Crystal  Space group  Case  Theory  Remark  Result
CdMgZnO3  Cmc21  -  PBEsol+D3  doubtful: it includes the strain energy of another functional's geometry  E_mix (ref. CdZn2O3 and CdMg2O3, both P21) -4.109 meV atom⁻¹
CrB4  Immm  nitrogen replacing boron, site fraction 1/24  r2SCAN-L  doubtful: it includes the strain energy of another functional's geometry  ΔE_sub 2.37 eV
Cs2NbBr2I4  C2/m  (110) surface, 20.4 Å film  PBEsol  -  density of states within about 0.2 eV of the Fermi energy 1.051 states/eV per atom
Ta2Sn(110)  I4/mmm  10.0-Å-thick slab  r2SCAN  -  surface formation energy 1.73 J/m2